Calculated properties

CdZn3S2Te2 [P3m1], (11-20) surface, 4.1 Å film; r²SCAN+SOC; EA: 3.1 eV
InGaAs2(100) surface [P-4m2], thickness t = 18.7 Å; AM05; EA: 4.2 eV